Calculated properties

1. CHC(O)CHC(CH)O/Ir(100): rev-vdW-DF2 smallest bond length between C of the adsorbate and Ir of the surface 2.06 Å, smallest bond length between O of the adsorbate and Ir of the surface 2.08 Å, longest C-C bond length in the adsorbate 1.50 Å, C–O bond distance in the adsorbate 1.32 Å